First-principles data

## NTi4Zr [C2/c], (100) face, Zr termination above Ti
r2SCAN results
E_vac − EF: 3.4 eV

## AlLa9Sn2 [P4/mmm], (001) face, 2 La termination above LaSn, 2 La and LaAl
r2SCAN results
E_vac − EF: 3.3 eV